Formula; Symmetry; Case; Theory; Remark; Conduction band minimum below the vacuum level [eV]
BaPtTeO6; P312; (11-20) facet, film 5.3 angstroms in thickness; r2SCAN meta-GGA; doubtful: the cells may differ in a second way, such as a distortion that only some of them made, so their differences needn't come from the stated change; 6.00
Pb4SnS5; I4/m; (100) facet, film 18.6 angstroms in thickness; r2SCAN+rVV10; doubtful: the cells may differ in a second way, such as a distortion that only some of them made, so their differences needn't come from the stated change; 3.56
La2OSe2; Cmc21; (110) surface, 8.0 Å film; HSE06 hybrid DFT; -; 2.62
GaSiO3; P-31m; (11-20) facet, film 7.0 angstroms in thickness; r2SCAN meta-GGA; -; 3.81
B4CO4; I-4; (110) surface, 16.1 Å film; MVS; -; 2.35
HgZnS2; -; (110) thin film, about 8 Å thick, orientation given in the ordered crystal's axes, with selenium in place of the outermost sulfur; r2SCAN meta-GGA; -; 4.17
FrLiMgTe2; I-4m2; (100) surface, 13.9 Å film; r2SCAN+D3(BJ)-ATM; -; 2.49
YScIn2N4; P4mm; (110) facet, film 11.7 angstroms in thickness; HSE12s; -; 2.54
In3Al2P3Sb2; Cm; (010) facet, film 6.3 angstroms in thickness; vdW-DF2; -; 4.86
layered perovskite K2ZnF4; -; (100) facet, film 10.2 angstroms in thickness; r2SCAN+D3(BJ); -; 1.10
LaSeCl; Pnma; (100) facet, film 7.5 angstroms in thickness; HSE06 hybrid DFT; -; 3.66
MgZrNi2Bi2; I-42d; (110) surface, 4.4 Å film; HSE06 hybrid DFT; -; 3.38
3R-ScCuO2; -; (11-20) facet, film 9.6 angstroms in thickness; HISS; -; 1.30
Cd5S3Se2; Immm; (100) facet, film 7.7 angstroms in thickness; r2SCAN meta-GGA; -; 4.76
Ga4P3Sb; I-42m; (100) facet, film 11.2 angstroms in thickness; rev-vdW-DF2; -; 4.66
SrZnO2; Pnma; (100) facet, film 14.5 angstroms in thickness; r2SCAN+SOC; doubtful: the cells may differ in a second way, such as a distortion that only some of them made, so their differences needn't come from the stated change; 3.78
MnPt3O8; -; V_Pt^{×} in a sheet, 36-atom supercell; r2SCAN meta-GGA; not the ground state; 7.55
ScInTe3; Cmc21; 2D form, layer count 2; r2SCAN+rVV10; -; 4.62
CdGa2HfO6; P-3m1; (11-20) facet, film 5.1 angstroms in thickness; DFT (PBEsol); -; 3.82
RbKCaH4; I4mm; (100) facet, film 11.0 angstroms in thickness; DFT-LDA; -; 1.18
CaSb2O4; C2/m; 2D form, number of layers: 1; r2SCAN+D3(BJ); -; 1.86
Ag2CdSiTe4; I-42m; (100) facet, film 6.3 angstroms in thickness; MS-PBEl; -; 3.41
ZrTiO4; P-421m; (100) facet, film 9.4 angstroms in thickness; rSCAN; -; 4.46
Pb2SnS3; Immm; (001) surface, 12.4 Å film; DFT-LDA; -; 3.55
InGaAlP3; Cc; (010) facet, film 11.9 angstroms in thickness; DFT (PBEsol); -; 4.14
KLiZnO2; C2/m; (100) facet, film 9.3 angstroms in thickness; HISS; -; 0.84
K2MnCl4Br2; I4/mmm; (101) surface, 11.3 Å film; r2SCAN+rVV10; -; 5.68
KLiS; P63/mmc; (11-20) facet, film 10.4 angstroms in thickness; HSE06 hybrid DFT; -; 1.59
HfPt2S3Se3; -; N_S (site 2 of 3) in a sheet, 1 of 9 replaced; r2SCAN meta-GGA; doubtful; 5.38
In3GaP4; I-42m; (100) facet, film 8.7 angstroms in thickness; HSE06 hybrid DFT; -; 4.04
MgAg2GeSe4; I-4; (100) facet, film 14.8 angstroms in thickness; HSE06 hybrid DFT; -; 4.94
K3BP2; C2/c; (110) facet, film 18.5 angstroms in thickness; DFT (PBEsol); -; 1.39